Simulation summary

crystal; system; functional; mean separation of the defect's lithium atom from 4 neighbouring nitrogen atoms [angstrom]
GaN; Li(Ga)-In(Ga) pair, defect charge -2, Cs point symmetry; HSE06 at r²SCAN's lattice; 2.025